Q: What does PBE give for Ca4IBr7 [Cm] (remark: doubtful: it includes the strain energy of another functional's geometry)?
A: The E_form is -2.09 eV atom⁻¹.